Computed values

ZnSiN2 (R3m), -1.5% biaxial strain in the (10-10) plane by HSE06+D3(BJ) -> computed E_gap 2.08 eV